Calculated properties

magnesium platinum oxide Mg2Pt3O8 (R3m); r2SCAN; ion-clamped dielectric constant (r²SCAN) 5.07
L12 HfAl3 (Pm-3m), spin-orbit: if heavy; the Boltzmann equation for a metal (on r2SCAN's electron-phonon coupling, with PBEsol's spin-orbit correction); resistivity due to electron-phonon scattering at 300 K 8.74 uOhm cm; lowest principal value of ρe-ph at 300 K from r2SCAN with any correction for spin-orbit interaction 8.74 uOhm cm; maximum-to-minimum directional resistivity ratio from r2SCAN with any spin-orbit coupling correction 1.00; r2SCAN electron mean free path at 300 K, including any spin-orbit correction 10.9 nm; electron transport relaxation time τtr at 300 K (Drude model, r2SCAN, incl. any SOC correction) 10.9 fs; r2SCAN resistivity of a square wire of width 8 nm at 300 K, including any spin-orbit correction 20.3 uOhm cm [measured: HfAl3 (I4/mmm): resistivity 16.8 μΩ cm (293 K)]
ZnSb2O4 (P42/mbc); HSE06; computed Eg^dir 3.75 eV; computed band gap in the presence of spin-orbit coupling 3.69 eV; ρ 5.60 g cm⁻³; energy relative to competing phases 6 meV atom⁻¹
RuOsGa2Al2 intermetallic (P4/mmm); r2SCAN, with independent particles; film k at 365 nm 2.54; index of refraction of the film at 365 nm 4.43
lead manganese telluride Pb3MnTe4 (Pm-3m); r2SCAN+rVV10; formation energy from the elements -0.42 eV per atom
ZrIBr (R3m), temperature: 300; Boltzmann equation in r2SCAN+rVV10; average lattice thermal conductivity at 300 K from the Boltzmann transport equation with r2SCAN 10.72 W m⁻¹ K⁻¹; worst-direction phonon thermal conductivity kph at 300 K (Boltzmann transport, r2SCAN) 1.20 W m⁻¹ K⁻¹; κph anisotropy ratio (max/min, 300 K, r2SCAN-BTE) 12.96; mean fractional phonon linewidth at T = 300 K from r²SCAN Boltzmann transport calculations 0.64 %; coherence fraction κC/(κP + κC) at 300 K from r2SCAN BTE calculations 0.17 %
Al3CuSb2Te2 (Pmc21); r2SCAN; BTE-calculated LTC along the a axis at 300 K using r2SCAN 14.17 W m⁻¹ K⁻¹; κph(300 K) parallel to b from the Peierls–Boltzmann equation at the r²SCAN level 8.27 W m⁻¹ K⁻¹; c-axis lattice thermal conductivity at 300 K from the Boltzmann transport equation with r2SCAN 11.29 W m⁻¹ K⁻¹; phonon MFP at 50% of cumulative κL at 300 K from the Boltzmann transport equation with r2SCAN 157.1 nm; isotopically pure average lattice thermal conductivity at 300 K (r2SCAN, BTE) 11.48 W m⁻¹ K⁻¹; 4-phonon to total scattering rate ratio for heat-carrying modes (phonon BTE, r2SCAN, 300 K) 14.7 %
Fe4CoRh intermetallic (P3m1); r2SCAN; bulk modulus B0 203 GPa
scandium aluminum silicide Sc2AlSi2 (P4/mbm), spin-orbit: if heavy; r2SCAN; lowest principal value of ρe-ph at 300 K from r2SCAN with any correction for spin-orbit interaction 24.06 uOhm cm; maximum-to-minimum directional resistivity ratio from r2SCAN with any spin-orbit coupling correction 1.20; electrical resistivity due to phonon scattering at 77 K in the Ziman approximation, using r2SCAN with any correction for spin-orbit interaction 2.39 uOhm cm; temperature coefficient of the phonon-limited resistivity at 300 K (r2SCAN, with any spin-orbit correction) 0.408 % per K; electron transport relaxation time τtr at 300 K (Drude model, r2SCAN, incl. any SOC correction) 16.3 fs; bare plasma frequency from the r2SCAN functional, after any correction for spin-orbit effects 3.33 eV
Ge2TeSe (R3m), temperature: 900, bands: hse06, carriers: electrons, doping: 19; phonons at Γ and the response to a field (r2SCAN+rVV10); relative permittivity εr (static, AMSET input) 72.6; polar phonon effective energy ħω_eff 21 meV
thallium gallium oxide TlGaO2 (C2); r2SCAN+rVV10; ρ 8.28 g cm⁻³; cohesive energy Ec 4.38 eV per atom
VO5As (P4/n); r2SCAN+U; electronic dielectric constant 4.41; min. optical phonon freq. 120 cm-1; ω_max(Γ) with LO–TO splitting 1077 cm-1; largest principal refractive index 2.19; maximum principal value of the vanadium Born effective charge tensor 6.10 e